First-principles data

Ge2As2Te5 (P-3m1), -2.4% biaxial strain in the (10-10) plane
functional: r²SCAN+rVV10
theoretical VBM–CBM gap: 0.00 eV

ZrCu2Ni2Ga (Imm2), +1% biaxial strain in the (001) plane
functional: HSE12
theoretical VBM–CBM gap: 0.00 eV